Formula	Space group	Theory	Magnetic moment [μB/atom]
hexagonal RuMnBaH6	P6_3mc, #186	r2SCAN	0.00